2H-MoSe2 (P63/mmc), interstitial Pt by DD-RSH-CAM -> d_min(Pt–Se), q = 0 2.32 Å